{"compound": "bare amorphous Al2O3", "system": "reaction AlCl3(py)2* + 3 H* (on O) → Al vacancy holding 3 H + AlCl3(py)2(g) (py = pyridine) at a top Al atom (originally bonded to 3 O), 1.11 nm² cell", "method": "rev-vdW-DF2//r2SCAN+rVV10", "remark": "not checked against measurements; a state may be metastable; crowded by its periodic images; one patch of a glass that a learned potential made", "E_des(etch product) [eV]": 2.17}
{"compound": "InGaZnO4 (amorphous, low density, 5.24 g/cm³)", "system": "O atom (bonded to 1 In, 1 Ga and 1 Zn; 2.33 Å from the defect) at interstitial H (charge -1; as a hydroxyl; nearest metals Zn at 2.4 Å, Zn at 2.4 Å, Ga at 2.7 Å, In at 3.0 Å and Zn at 3.4 Å)", "method": "r2SCAN", "remark": "such values missed their lab check; a learned potential made the glass; metals trap two of the electrons, and in HSE06 such forms are almost never as stable as charge +1; includes a lasting rearrangement of the glass", "¹⁷O NMR quadrupolar coupling parameter C_Q [MHz]": -4.29, "quadrupole asymmetry parameter η": 0.81}
{"compound": "methylated amorphous SiO2 as a model for SiOCH, with 2.8 Si–CH3 nm⁻² and 1.4 OH nm⁻²", "system": "reaction O-H* + CoCp2 → O-Co(C5H5)* + CpH (CoCp2 = bis(cyclopentadienyl)cobalt) at a full inhibitor layer of bis(dimethylamino)dimethylsilane (bound by SiMe2(NMe2)2 + H* → SiC4H12N* + C2H7N; 0.7 per nm²), supercell area of 1.45 nm²", "method": "optB88-vdW//r2SCAN+rVV10", "remark": "not checked against measurements; one patch of a glass that a learned potential made; the slab may have a lower form", "ΔE_rxn (separated reactants → adsorbed products) [eV]": -0.11, "ΔE_r for non-interacting reactants going to non-interacting products [eV]": 1.23}
{"compound": "hydrogen atom adsorbed on the (100) surface of copper", "system": "1.7 H atoms per nm², energetically preferred site", "method": "rev-vdW-DF2", "H vib. freq. (fixed host, min. of 3 modes) [1/cm]": 463, "vibrational wavenumber of H in the frozen host (intermediate mode of three) [1/cm]": 473, "largest of the three hydrogen vibration frequencies in the rigid-lattice approximation [1/cm]": 667}
{"compound": "GaN (wurtzite), Be content 4.17% and Ti content 4.17% of cation sites", "system": "relaxed lattice parameters and positions (zero stress), one Ga44Be2Ti2N48 SQS, no configurational averaging", "method": "LDA", "remark": "not checked against measurements", "c-axis longitudinal acoustic velocity with piezoelectric stiffening [km s⁻¹]": 8.10}
{"compound": "orthorhombic ZrSi", "space_group": "No. 63", "system": "off-center Cl on the Zr site", "method": "RPBE", "remark": "not checked against measurements", "ΔE_f relative to the most stable Cl site (Zr-rich limit set by E_f = 0 for a native defect) [eV]": 5.86, "ΔE_f relative to the most stable Cl site (Si-rich limit set by E_f = 0 for a native defect) [eV]": 0.00, "formation energy above that of the most favorable Cl site, for chemical potentials at the middle of their allowed range [eV]": 2.35}
{"compound": "Ru(0001) bearing 4.0 terrace F per nm²", "system": "etch step *RuF4 + *F → RuF5(g) (the Ru is an adatom, and takes F from the terrace), cell area 1.01 nm²", "method": "transition-state theory on r2SCAN+rVV10", "remark": "not checked against measurements; its electronic state is in doubt; the products lie above the transition state", "log10 of the rate constant for crossing the barrier from the initial state, in s⁻¹, at 25 °C": 1.1, "log10 of the rate constant for crossing the barrier from the initial state, in s⁻¹, at 250 °C": 6.1, "log10 of the rate constant for crossing the barrier from the initial state, in s⁻¹, at 600 °C": 8.7}
{"compound": "amorphous MoO3 with 4.1 × 10¹⁴ OH/cm² (model of Mo native oxide)", "system": "tetrakis(dimethylamido)molybdenum adsorbed, 1.46 nm² slab cell, gas phase at 10 Pa", "method": "transition-state theory on r2SCAN+rVV10", "remark": "not checked against measurements; one patch of a glass that a learned potential made", "lg θ_eq for molecular adsorption at 250 °C, with no reactions considered": 0.0}
{"compound": "hydroxylated m-ZrO2(-111) surface (4.5 bridging OH/nm²)", "system": "reaction Ru(tmm)(CO)3 → Ru(tmm)(CO)2* + CO (Ru(tmm)(CO)3 = tricarbonyl(trimethylenemethane)ruthenium) at a full inhibitor layer of butanethiol (bound by BuSH + OH* → C4H9S* + H2O; 3.0 per nm²), 1.33 nm² slab cell, gas phase at 10 Pa", "method": "transition-state theory on rev-vdW-DF2//r2SCAN+rVV10", "remark": "not checked against measurements; an unconfirmed saddle; with estimated vibrations", "log10(k/s⁻¹) from the adsorbed state at 250 °C": -5.1}
{"compound": "process e⁻ + SiCl(OH) → SiCl + OH⁻ (dissociative attachment, gas phase)", "method": "B2GP-PLYP-D3(BJ)//ωB97X-D3(BJ)", "remark": "not checked against measurements", "0 K thermochemical limit for the reaction [eV]": 3.52}
{"compound": "hexagonal MoC", "space_group": "No. 187", "system": "vacancy-mediated aluminum diffusion, substitutional on the C site, paired with V_C", "method": "PBEsol on r2SCAN geometries", "remark": "the same calculation in r2SCAN missed its lab check; an upper bound", "activation energy for diffusion with a frozen-in vacancy concentration [eV]": 1.90}
{"compound": "gas-phase reaction Al(OH) → Al + OH", "method": "a collision-limit estimate on ωB97M-V//PBE0-D3(BJ)", "remark": "not checked against measurements", "common logarithm of an upper bound on the high-pressure-limit rate constant in s⁻¹ at 200 °C": -45.0, "common logarithm of an upper bound on the high-pressure-limit rate constant in s⁻¹ at 300 °C": -34.4, "common logarithm of an upper bound on the high-pressure-limit rate constant in s⁻¹ at 400 °C": -26.9}
{"compound": "amorphous ternary oxide containing gallium and zinc in a mole ratio of 1 to 5", "system": "Zn atom (with a share of the trapped electrons; neighbours O at 1.95, 1.97 and 2.16 Å; nearest metal Zn at 2.55 Å; 1.59 Å from the defect) at an O vacancy (charge 0; the missing O was bonded to 4 Zn; nearest metals Zn at 1.6 Å, Zn at 1.7 Å, Zn at 1.7 Å, Zn at 1.9 Å and Zn at 3.7 Å)", "method": "LAK ΔSCF on r2SCAN geometries", "remark": "not checked against measurements; a learned potential made the glass", "Zn 2p core-level shift (CLS) from the mean Zn binding energy in the pristine film [eV]": 0.30}
{"compound": "gas-phase reaction SnMe3(dmae) → SnMe3 + dmae", "system": "dmae: 2-dimethylaminoethoxo", "method": "r2SCAN-D4//PBE0-D3(BJ)", "remark": "not checked against measurements", "bond dissociation enthalpy at 298 K [kJ/mol]": 306.7}
{"compound": "clean Mo(110) surface", "system": "C atom (bonded to 2 H, C and S) of intact adsorbed HexSH, 0.89 nm⁻² coverage", "method": "r2SCAN+rVV10", "remark": "at best metastable, as a reacted form is lower", "shortest C-H bond distance [Å]": 1.09, "C-H bond length (max) [Å]": 1.10, "d(C–C) [Å]": 1.52, "bond length d(C-S) [Å]": 1.85, "z coordinate relative to the highest non-hydrogen atom of the slab without adsorbate [Å]": 3.4}
{"compound": "amorphous TiO2 film surface with an areal OH density of 4.1/nm²", "system": "HfCl4 adsorbed on a full inhibitor layer of (dimethylamino)trimethylsilane (bound by SiMe3(NMe2) + H* → SiC3H9* + C2H7N; 3.4 per nm²), less one molecule per cell,, supercell area of 1.46 nm²", "method": "transition-state theory on optB88-vdW//r2SCAN+rVV10", "remark": "not checked against measurements; one patch of a glass that a learned potential made; with estimated vibrations", "Arrhenius activation energy of molecular desorption at 250 °C [eV]": 1.61, "log10 k_des (k_des in s⁻¹) for desorption of the intact molecule at 150 °C": -0.7, "log10 k_des (k_des in s⁻¹) for desorption of the intact molecule at 250 °C": 2.9, "log10 k_des (k_des in s⁻¹) for desorption of the intact molecule at 350 °C": 5.4}
{"compound": "4H-SiC", "space_group": "P63mc", "system": "interstitial Sb, in the lowest form on its migration path", "method": "HSE06", "remark": "a rival form or path lies close; not checked against measurements", "relaxation volume of the defect with charge +3, electron chemical potential at the VBM [Å³]": 20.5, "V_rel (q = +3, E_F = CBM) [Å³]": 21.6}
{"compound": "Si(111) with a single hydrogen atom chemisorbed on each first-layer silicon atom", "system": "etch step (*Si)GeHF2 + HCl(g) → *SiH + GeHClF2(g) (HCl breaking the last Ge-Si back bond), in-plane cell area of 1.15 nm²", "method": "transition-state theory on r2SCAN+rVV10", "remark": "this method missed its lab check on barriers", "log₁₀ of the barrier-crossing rate (s⁻¹ per free site) from the gas phase at 25 °C and 1 Torr": -20.3, "log₁₀ of the barrier-crossing rate (s⁻¹ per free site) from the gas phase at 250 °C and 1 Torr": -10.5, "log₁₀ of the barrier-crossing rate (s⁻¹ per free site) from the gas phase at 600 °C and 1 Torr": -5.2, "log10 of the forward rate constant (s⁻¹) at 25 °C, starting from the adsorbed reactant": -14.9, "log10 of the forward rate constant (s⁻¹) at 250 °C, starting from the adsorbed reactant": -3.5, "log10 of the forward rate constant (s⁻¹) at 600 °C, starting from the adsorbed reactant": 2.5}
{"compound": "Cu2O(100) with bridging OH at an areal density of 5.6/nm², standing in for copper's native oxide", "system": "reaction C3H9OSi* + H2O → C3H10OSi + OH* at a full inhibitor layer of (dimethylamino)trimethylsilane (bound by SiMe3(NMe2) + H* → SiC3H9* + C2H7N; 2.8 per nm²), 1.43 nm² slab cell, gas phase at 10 Pa", "method": "transition-state theory on optB88-vdW//r2SCAN+rVV10", "remark": "r2SCAN+rVV10 missed its lab check on layers' densities and losses; no saddle was found", "log10 of the net turnover frequency in s⁻¹ at 150 °C, neglecting competing reactions": -3.5, "log10 of the net turnover frequency in s⁻¹ at 250 °C, neglecting competing reactions": -2.4, "log10 of the net turnover frequency in s⁻¹ at 350 °C, neglecting competing reactions": -1.7, "log10 of the net turnover frequency in s⁻¹ at 450 °C, neglecting competing reactions": -1.1}
{"compound": "gas-phase reaction InMe(NMe2)2 → In(NMe2)2 + Me", "method": "a collision-limit estimate on r2SCAN-D4//PBE0-D3(BJ)", "remark": "not checked against measurements", "common logarithm of an upper bound on the high-pressure-limit rate constant in s⁻¹ at 200 °C": -6.2, "common logarithm of an upper bound on the high-pressure-limit rate constant in s⁻¹ at 300 °C": -2.0, "common logarithm of an upper bound on the high-pressure-limit rate constant in s⁻¹ at 400 °C": 1.0}
{"compound": "an isolated pair of neutral Nb and La atoms", "system": "lowest electronic state found, spin-unrestricted", "method": "scalar-relativistic ωB97M-V", "remark": "unlike r2SCAN's", "net number of unpaired electrons at 1.2 Å": 0.00, "net number of unpaired electrons at 1.4 Å": 2, "net number of unpaired electrons at 1.5 Å": 2, "net number of unpaired electrons at 1.6 Å": 2, "net number of unpaired electrons at 1.8 Å": 2, "net number of unpaired electrons at 2 Å": 2}
{"compound": "gaseous ZnHBr", "system": "name: bromohydridozinc", "method": "ωB97M-V//ωB97X-D3(BJ)", "Br 4p character of the orbital vacated on vertical ionization [%]": 98, "r.m.s. radius of the orbital that loses an electron on vertical ionisation [Å]": 1.3}
{"compound": "SiO2/Si(001) (model 3)", "system": "added F atom (bonded to 1 Si at 1.59 Å; 0.3 Å into the amorphous SiO2 from the interface) at a Si dangling bond (backed by two Si and one O) with added F (charge 0; 0.2 Å into the Si from the interface) in a stack", "method": "HSE06 ΔSCF", "remark": "atoms' shifts narrowly missed their lab check; one small model of the interface", "F 1s core-level binding energy referenced to the Si VBM, calibrated against one measured line [eV]": 685.15}
{"compound": "NH/Ir(211)", "system": "A = 1.09 nm²", "method": "RPBE//rev-vdW-DF2", "remark": "at best metastable in rev-vdW-DF2", "average formation energy per adsorbate at a coverage of 12.8 nm⁻², relative to gas-phase NH3 and H2 [eV]": 1.05}